| Compound | System | Theory | Remark | Thermochemical threshold energy at 0 K [eV] |
|---|---|---|---|---|
| the gas-phase ion-pair formation e⁻ + PtF2 → PtF⁺ + F⁻ + e⁻ | - | ωB97M-V//ωB97X-D3(BJ) | not checked against measurements; a ground state's spin is unsure | 10.90 |
| gas-phase DEA pathway of BCl$_{2}$(O$_{2}$CH) with BCl$_{2}$⁻ as the ionic fragment and O$_{2}$CH as the neutral fragment | - | CCSD(T)//ωB97X-D3(BJ) | not checked against measurements | 4.27 |
| the gas-phase dissociative ionization e⁻ + MoI2 → MoI⁺ + I + 2 e⁻ | - | B2GP-PLYP-D3(BJ)//ωB97X-D3(BJ) | not checked against measurements; includes a large, rough spin-orbit shift | 10.42 |
| gas-phase dissociative electron attachment e⁻ + ReO(NMe2) → Re(NMe2) + O⁻ | - | CCSD(T)//ωB97X-D3(BJ) | not checked against measurements; some of this molecule's thresholds have a large triples correction | 5.53 |
| ReOF⁻ formation by electron attachment to gas-phase ReOF$_{2}$ with loss of a neutral fluorine atom | - | PBE0-D3(BJ)//ωB97X-D3(BJ) | not checked against measurements | 3.25 |
| gas-phase dissociative ionization e⁻ + AuMe(PMe3) → AuMe⁺ + PMe3 + 2 e⁻ | - | B2GP-PLYP-D3(BJ)//ωB97X-D3(BJ) | not checked against measurements | 11.57 |
| gas-phase dissociative electron attachment e⁻ + Mo(dmae) → Mo + dmae⁻ | dmae: 2-dimethylaminoethoxo | CCSD(T)//ωB97X-D3(BJ) | not checked against measurements | 1.61 |
| gas-phase dissociative ionization e⁻ + BBr3(py) → BBr2(py)⁺ + Br + 2 e⁻ | py: pyridine | ωB97M-V//ωB97X-D3(BJ) | not checked against measurements | 8.98 |
| I⁻ + RuI(CO)$_{3}$⁺ ion-pair channel of gas-phase RuI$_{2}$(CO)$_{3}$ under electron impact | - | PBE0-D3(BJ)//ωB97X-D3(BJ) | not checked against measurements | 6.91 |
| the gas-phase dissociative ionization e⁻ + TaF5(OH2) → TaF5⁺ + H2O + 2 e⁻ | - | B2GP-PLYP-D3(BJ)//ωB97X-D3(BJ) | not checked against measurements | 14.30 |
| gas-phase dissociative ionization e⁻ + ZnMeI → ZnI + CH3⁺ + 2 e⁻ | - | r²SCAN-D4//ωB97X-D3(BJ) | not checked against measurements | 13.01 |
| gas-phase ion-pair formation e⁻ + SnMe3(CF3) → SnMe2(CF3)⁺ + CH3⁻ + e⁻ | - | B2GP-PLYP-D3(BJ)//ωB97X-D3(BJ) | not checked against measurements | 10.13 |